Calculated properties

[r2SCAN+rVV10 with HSE06 band edges] orthorhombic Sr3As4(110)/orthorhombic SrN6(001) heterostructure: valence offset (film less substrate) = 2.83 eV, conduction offset (film less substrate) = -0.954 eV
[r2SCAN+rVV10 with HSE06 band edges] rhombohedral KPrTe2(0001)/rhombohedral Al2O3(0001) heterostructure (remark: 4f levels left out): valence offset (film less substrate) = 3.01 eV, conduction offset (film less substrate) = -3.58 eV
[r2SCAN+rVV10 with HSE06 band edges] F-43m BeTe(110) on P3121 BaZnO2(01-12): valence offset (film less substrate) = 1.93 eV, conduction offset (film less substrate) = 0.336 eV
[r2SCAN+rVV10 with HSE06 band edges] orthorhombic SrCaGe(100)/tetragonal SrAu2O4(110) heterostructure: valence offset (film less substrate) = 1.99 eV, conduction offset (film less substrate) = -0.282 eV
[r2SCAN+rVV10 with HSE06 band edges] spinel Mg2GeO4(111)/columbite MgNb2O6(100) heterostructure: valence offset (film less substrate) = 1.12 eV, conduction offset (film less substrate) = 1.19 eV
[r2SCAN+rVV10 with HSE06 band edges] defect chalcopyrite ZnAl2Te4(001)/tetragonal GeO2(110) heterostructure, fit 2: valence offset (film less substrate) = 3.84 eV, conduction offset (film less substrate) = 2.29 eV
[r2SCAN+rVV10 with HSE06 band edges] tetragonal Li2CN2(101)/trigonal CaSb2O6(10-11) heterostructure: valence offset (film less substrate) = 2.25 eV, conduction offset (film less substrate) = 2.37 eV
[r2SCAN+rVV10 with HSE06 band edges] cubic PbSe(110)/trigonal SiO2(01-11) heterostructure: valence offset (film less substrate) = 3.65 eV
[r2SCAN+rVV10 with HSE06 band edges] orthorhombic P(010)/cubic SrCl2(111) heterostructure: valence offset (film less substrate) = 3.48 eV, conduction offset (film less substrate) = -2.78 eV
[r2SCAN+rVV10 with HSE06 band edges] rock-salt MgO(100)/orthorhombic Ag3PS4(100) heterostructure: valence offset (film less substrate) = -0.335 eV, conduction offset (film less substrate) = 4.06 eV
[r2SCAN+rVV10 with HSE06 band edges] cubic SrTiO3(110)/hexagonal InGaO3(11-20) heterostructure: valence offset (film less substrate) = 0.760 eV, conduction offset (film less substrate) = 0.798 eV
[r2SCAN+rVV10 with HSE06 band edges] orthorhombic Bi2SiO5(110)/cubic GaN(110) heterostructure: valence offset (film less substrate) = -0.991 eV, conduction offset (film less substrate) = -0.257 eV
[r2SCAN+rVV10 with HSE06 band edges] rhombohedral InSe(0001)/tetragonal BaTiO3(100) heterostructure: valence offset (film less substrate) = 1.57 eV, conduction offset (film less substrate) = -0.595 eV
[r2SCAN+rVV10 with HSE06 band edges] tetragonal BaWO4(001)/emplectite BiCuS2(001) heterostructure: valence offset (film less substrate) = -2.49 eV, conduction offset (film less substrate) = 2.52 eV
[r2SCAN+rVV10 with HSE06 band edges] tetragonal AlInP2(100) [zincblende (110)]/tetragonal BaMoO4(001) heterostructure, fit 2: valence offset (film less substrate) = 3.64 eV, conduction offset (film less substrate) = 0.303 eV
[r2SCAN+rVV10 with HSE06 band edges] trigonal La2O3(0001)/monoclinic As2Te3(100) heterostructure: valence offset (film less substrate) = -1.49 eV, conduction offset (film less substrate) = 3.12 eV